At the r²SCAN level, an O atom (bonded to 1 In, 1 Ga and 2 Zn at 1.89 to 2.22 Å) in melt-quenched amorphous InGaZnO4 (quench rate 270 K/ps) (pristine structure from quench run 6) (remark: such values missed their lab check; a learned potential made the glass) shows a ¹⁷O QCC (C_Q) of 3.04 MHz and a quadrupolar asymmetry parameter ηQ of 0.65.